Relaxed structures from a DFT study of one impact of a neutral 75 eV Ar atom on Si(100)-(2×1), with one Cl on each dimer atom; incident along the normal, aimed at a point 0.1 Å from the highest Si atom, on a line that passes 0.75 Å from Cl 1.9 Å above the top and 0.10 Å from Si at the top

They can include metastable forms, forms that only their symmetry keeps from distorting, and reference structures, such as a clean host or a free molecule. Many lattices were held, and may come from another functional. Learned potentials proposed many of the starting structures, and made any amorphous part.

A slab after an impact (15 Cl, 32 H and 144 Si atoms, net moment 1 μB), relaxed in r2SCAN with the first 64 atoms held:
191
Lattice="10.8715 10.8715 0 -10.8715 10.8715 0 0 0 27.6" pbc="T T F"
H 0.805 0.805 2.004
H 1.913 1.913 2.004
H -1.914 3.522 2
H 3.523 3.523 2.004
H -0.804 4.632 2
H 4.63 4.63 2.004
H -4.63 6.241 2.004
H 0.804 6.24 2
H 6.241 6.241 2.004
H -3.523 7.348 2.004
H 1.914 7.35 2
H 7.348 7.348 2.004
H -7.35 8.958 2
H -1.913 8.959 2.004
H 3.522 8.958 2
H 8.959 8.959 2.004
H -6.24 10.068 2
H -0.805 10.066 2.004
H 4.632 10.068 2
H 10.066 10.066 2.004
H -4.632 11.675 2
H 0.805 11.677 2.004
H 6.24 11.675 2
H -3.522 12.786 2
H 1.913 12.784 2.004
H 7.35 12.786 2
H -1.914 14.393 2
H 3.523 14.395 2.004
H -0.804 15.503 2
H 4.63 15.502 2.004
H 0.804 17.111 2
H 1.914 18.221 2
Si 0 0 2.927
Si -2.718 2.718 2.927
Si 2.718 2.718 2.927
Si -5.436 5.436 2.927
Si 0 5.436 2.927
Si 5.436 5.436 2.927
Si -8.154 8.154 2.927
Si -2.718 8.154 2.927
Si 2.718 8.154 2.927
Si 8.154 8.154 2.927
Si -5.436 10.872 2.927
Si 0 10.872 2.927
Si 5.436 10.872 2.927
Si -2.718 13.589 2.927
Si 2.718 13.589 2.927
Si 0 16.307 2.927
Si -1.359 1.359 4.286
Si -4.077 4.077 4.286
Si 1.359 4.077 4.286
Si -6.795 6.795 4.286
Si -1.359 6.795 4.286
Si 4.077 6.795 4.286
Si -9.513 9.513 4.286
Si -4.077 9.513 4.286
Si 1.359 9.513 4.286
Si 6.795 9.513 4.286
Si -6.795 12.231 4.286
Si -1.359 12.231 4.286
Si 4.077 12.231 4.286
Si -4.077 14.948 4.286
Si 1.359 14.948 4.286
Si -1.359 17.666 4.286
Si -2.71 5.436 5.623
Si -0.008 8.17 5.622
Si 5.405 8.215 5.611
Si 2.801 10.809 5.603
Si -8.144 10.873 5.624
Si 8.174 10.858 5.65
Si -5.496 13.627 5.562
Si 5.461 13.576 5.623
Si 2.754 16.278 5.649
Si 0.032 18.991 5.636
Si 0.01 2.717 5.654
Si 2.697 5.453 5.652
Si -5.423 8.156 5.657
Si -2.723 10.919 5.664
Si 0.12 13.465 5.691
Si -2.853 16.321 5.655
Si 6.758 6.908 6.931
Si -4.049 12.458 6.91
Si -1.358 4.101 6.991
Si 4.074 4.078 6.986
Si -4.02 6.804 6.996
Si 1.344 6.839 6.997
Si -1.312 9.547 6.997
Si 4.105 9.531 7.013
Si -6.754 9.577 6.993
Si 1.539 12.133 6.982
Si -9.473 12.222 6.995
Si 6.813 12.24 6.989
Si 4.15 14.931 7.002
Si 1.387 17.626 7.001
Si -1.297 20.367 6.979
Si -2.904 14.619 7.319
Si -0.774 14.179 7.753
Si 5.311 5.626 8.248
Si -2.71 2.736 8.342
Si -0.012 5.476 8.344
Si -8.122 8.18 8.348
Si -2.644 8.168 8.348
Si 2.701 8.207 8.349
Si -10.805 10.84 8.35
Si 0.175 10.796 8.34
Si -5.393 11.024 8.336
Si -2.633 18.995 8.325
Si -5.346 5.422 8.351
Si 5.47 10.891 8.362
Si 2.841 13.547 8.374
Si -8.123 13.575 8.374
Si 0.139 16.245 8.48
Si -3.708 15.645 9.272
Si -0.986 12.423 9.476
Si -1.326 1.348 9.617
Si 1.358 4.085 9.624
Si -6.663 6.869 9.621
Si 6.857 9.494 9.612
Si -3.969 9.649 9.58
Si 4.024 6.869 9.678
Si 1.626 15.007 9.746
Si -4.026 4.07 9.787
Si -1.313 6.821 9.792
Si -9.476 9.489 9.782
Si 1.433 9.504 9.819
Si -6.881 12.153 9.827
Si 4.151 12.214 9.823
Si -1.233 17.703 9.772
Cl -4.189 13.693 10.004
Si -2.583 11.081 10.807
Si 0.029 2.705 10.941
Si 5.497 8.154 10.942
Si -5.305 8.257 10.917
Si 8.207 10.849 10.937
Si 2.722 5.42 10.953
Si 0.247 13.626 11.017
Si 2.95 16.382 11.028
Si -2.653 5.423 11.159
Si 0.077 8.152 11.19
Si -8.171 10.798 11.223
Si 2.796 10.849 11.225
Si 5.508 13.584 11.204
Si -2.609 16.468 11.187
Si 0.082 19.038 11.188
Si -5.74 13.291 11.556
Si -1.352 9.681 12.3
Si -1.25 14.866 12.343
Si 1.332 1.431 12.433
Si -1.248 4.001 12.434
Si -4.064 6.869 12.363
Si -6.669 9.415 12.447
Si 4.204 9.397 12.445
Si 9.497 9.565 12.43
Si 6.918 12.136 12.425
Si 1.495 17.586 12.426
Si 4.09 4.302 12.496
Si 1.491 6.729 12.47
Si 6.674 6.822 12.456
Si -3.976 12.036 12.529
Si 1.422 12.288 12.526
Si 4.147 15.021 12.511
Si -3.079 8.626 13.54
Si -0.463 0.502 13.638
Si -2.175 2.203 13.631
Si 2.289 3.236 13.615
Si 0.552 4.922 13.641
Si 3.428 7.487 13.557
Si 7.69 8.613 13.607
Si 5.995 10.34 13.628
Si -0.46 11.413 13.634
Si -2.195 13.115 13.622
Si 0.534 15.788 13.602
Si -5.82 5.971 13.665
Si -7.589 7.62 13.651
Si -4.843 10.225 13.708
Si 2.303 14.124 13.687
Si 5.128 5.831 13.982
Cl -2.376 8.099 15.403
Cl -8.068 13.598 15.549
Cl -2.652 13.712 15.538
Cl 0.04 16.332 15.527
Cl -2.684 2.688 15.569
Cl 0.1 5.359 15.606
Cl -5.223 5.618 15.605
Cl -8.053 8.172 15.581
Cl 5.486 10.821 15.572
Cl -10.843 10.885 15.578
Cl -0.024 10.889 15.579
Cl -2.703 18.995 15.556
Cl -5.247 10.721 15.665
Cl 2.787 13.757 15.658
